Simulation summary

amorphous HfO2 surface with OH at an areal density of 6.7 nm⁻², Cl atom (bonded to Hf of the surface) of reacted WCl6 (split into Cl5W (on Hf and O) and Cl (on Hf)), surface coverage 0.84 nm⁻²; HSE06 ΔSCF on r2SCAN+rVV10 geometries (remark: its lab check passed, but had no case like this; one small patch, and a learned potential made the glass; other products may be lower); Cl 2p3/2 binding energy (referenced to the vacuum level of the adsorbate-free surface, calibrated to one measured line): 202.62 eV
bare bixbyite In2O3(111), Cl atom (in Cl3Si; bonded to Si; Cl-Si 2.10 Å) of reacted SiCl4 (split into Cl3Si (on O) and Cl (on In)), coverage 0.56 per nm²; PBEsol ΔSCF on r2SCAN+rVV10 geometries (remark: its lab check passed, but had no case like this; other products may be lower); Cl 2p3/2 binding energy (referenced to the vacuum level of the adsorbate-free surface, calibrated to one measured line): 205.70 eV
(0001) face of beta-Si3N4 bearing 6.0 NH2 and 6.0 NH species per square nanometre, Cl atom (in BClH3N2; bonded to B; accepting an H bond from N) of the adsorbed product of the step N-BCl2* + N2H4 → N-BCl(NHNH2)* + HCl (earlier: BCl3 binds at N-H and loses Cl as HCl), surface coverage 0.67 nm⁻²; r2SCAN ΔSCF on r2SCAN+rVV10 geometries (remark: its lab check passed, but had no case like this; the product may have lower forms); Cl 2p3/2 binding energy (referenced to the vacuum level of the adsorbate-free surface, calibrated to one measured line): 203.87 eV